Simulation summary

crystal; theory; remark; highest phonon wavenumber at q = 0 (without LO–TO splitting) [cm⁻¹]
scheelite-type calcium selenate; DFT (r2SCAN); without LO-TO splitting; 865